Simulation summary

When W [Pm-3n] is calculated with r2SCAN-L, the mean density of states in a window of roughly ±0.4 eV centred on EF is 0.408 states/eV per atom.
We ran r2SCAN+rVV10 on InMnCsCl6(11-20) surface [P312, no. 149] (6.5 Å film) (remark: doubtful: it includes the strain energy of another functional's geometry) and found that its surface energy γ is 0.2 J m-2.
We ran r2SCAN+rVV10 on Zr_Zn in hexagonal ZnS (1 in 18) and found that its cell spin magnetic moment is 1.999 Bohr magnetons and its largest on-site spin moment is 1.006 Bohr magnetons.
When MgCu2SnSe4 [P-42m] is calculated with r²SCAN, the length of lattice vector a is 5.796 Å and the c-axis lattice parameter is 5.714 Å.
We ran GGA-PBEsol on B_C in FeMgCs2C6N6 [Fm-3m, no. 225] (1 in 12) and found that its cell spin magnetic moment is 1 Bohr magnetons and its largest on-site spin moment is 0.578 Bohr magnetons.
When In_Zn (site 3 of 3) in Zn3S2Se [Cmc2_1, no. 36] (16.7% In) is calculated with GGA-PBEsol (remark: doubtful), the cell spin magnetic moment is 0.306 Bohr magnetons and the largest on-site spin moment is 0.067 Bohr magnetons.
When Cs3RbPd2H8 [P-4] is calculated with r²SCAN, the electron effective mass m* is 1.10 m_e.
When neutral Ca_Au in Au4Ca3Sr [P4/mmm, no. 123] (32-atom cell, from the pure elements) is calculated with HSE (remark: doubtful: it includes the strain energy of another functional's geometry), the energy of formation is 2.2 eV.
When In_Mg in α-Mg2C3 (1 in 16) is calculated with GGA-PBEsol, the energy of substitution is 2.8 eV.
We ran HISS+SOC on Al2Ga2Rh3(0001) surface [R-3m, no. 166] (6.7 Å film) (remark: doubtful: it includes the strain energy of another functional's geometry) and found that its surface energy γ is 1.4 J m-2.
We ran HSE on BiGaSr(110) surface [Pnma, no. 62] (8.4 Å film) and found that its calculated energy gap is 0.0 eV.
When Ag2Pd3Sr [P6/mmm, no. 191] is calculated with r²SCAN, the mean atomic volume is 20 Å^3/atom.